- ZnSeO4 (I41/a), +1.5% uniaxial strain along [100], other dimensions held: r2SCAN+D3(BJ) onset of strong absorption (10 per μm) 4.340 eV, reflectance at 589 nm 11.12 %, refractive index at 589 nm 2.001, extinction coefficient at 589 nm 0.000, refractive index at 193 nm 1.978, extinction coefficient at 193 nm 0.536